Computed values

| crystal | symmetry | case | method | electron affinity [eV] | measured |
|---|---|---|---|---|---|
| In₂TeO₆ | No. 150 | (101̄0) facet, 2 O termination above O, from the bulk band edges | DFT-r2SCAN | 6.41 | - |
| NaUP₃O₁₁ | No. 14 | (010) facet, NaO termination above 2 O, from the bulk band edges | DFT-HSE06 | 3.67 | - |
| BaCdS₂ | No. 62 | (001) facet, S termination above Cd, from the bulk band edges | r²SCAN+rVV10 | 3.97 | - |
| Na3Y(CO3)3 | Ama2 | (010) surface, ending in O over O and NaCO, from the bulk band edges | DFT-HSE06 | 0.40 | - |
| VSbO4 | I41md | (100) surface, ending in O over VSbO2, from the bulk band edges | DFT-HSE06 | 4.86 | - |
| CaGa₄O₇ | No. 15 | (111) facet, O termination above Ca, Ga and O, from the bulk band edges | DFT-HSE06 | 3.11 | - |
| Sn₂P₂Se₆ | No. 14 | (010) facet, Se termination above half a plane of Se and Sn, from the bulk band edges | r²SCAN+rVV10 | 4.23 | - |
| Ca₂RuO₄ | No. 61 | (100) facet, O termination above O and Ca₂Ru, from the bulk band edges | DFT-r2SCAN | 3.58 | - |
| Rb₃BiSe₃ | No. 198 | (110) facet, Se termination above Rb, from the bulk band edges | DFT-HSE06 | 2.43 | - |
| chlorargyrite (AgCl) | - | (110) facet, AgCl termination above AgCl, from the bulk band edges | DFT-r2SCAN | 5.00 | AgCl (Fm-3m): electron affinity = 3 eV |
| Ca₂FeN₂ | No. 12 | (001) facet, Ca termination above N, from the bulk band edges | DFT-r2SCAN | 1.70 | - |
| defect chalcopyrite MnGa₂S₄ | - | (102) facet, MnGa₂S₄ termination above MnGa₂S₄, from the bulk band edges | DFT-r2SCAN | 4.04 | - |
| BaCuScS₃ | No. 63 | (130) facet, Cu termination above Ba, from the bulk band edges | DFT-r2SCAN | 2.84 | - |
| yavapaiite-type SrGe(PO₄)₂ | No. 12 | (001) facet, half a plane of Sr termination above O, from the bulk band edges | DFT-r2SCAN | -0.80 | - |
| Ba3SrNb2O9 | P-3m1 | (01-11) surface, ending in Ba over O, from the bulk band edges | DFT-HSE06 | 0.30 | - |
| InGeS₃ | No. 162 | (101̄3) facet, S termination above S, Ge (out of GeS), S (out of GeS), In, S and S, from the bulk band edges | r²SCAN+rVV10 | 4.87 | - |